crystal; symmetry; theory; result
Au2HPS4; P1, No. 1; DFT (PBEsol); static dielectric constant 8
Au6TaNbS8; P-4m2, No. 115; r2SCAN+D3(BJ); electron effective mass 0.24 electron masses
HfCdZn4; P4/mmm, No. 123; HSE12; calculated band gap 0.0 eV
Pb3Ge7; R3m, No. 160; DFT (PBEsol); calculated band gap 0.0 eV